Computed values

harmonic transition-state theory on r²SCAN+rVV10//rev-vdW-DF2 gives the conversion of hexafluoroacetylacetonate and CH3CH2OH to hexafluoroacetylacetone (enol) and CH3CH2O on ruthenium (0001) (all species adsorbed) (Hhfac: hexafluoroacetylacetone (enol), hfac: hexafluoroacetylacetonate) (remark: the same calculation in rev-vdW-DF2 missed its lab check on barriers; a lower minimum lies just before the saddle; no saddle was found on the path) a log10(k_f/s⁻¹) at 200 °C, per site at unit coverages of 11.7, a log10(k_f/s⁻¹) at 300 °C, per site at unit coverages of 11.8 and a log10(k_f/s⁻¹) at 400 °C, per site at unit coverages of 11.9.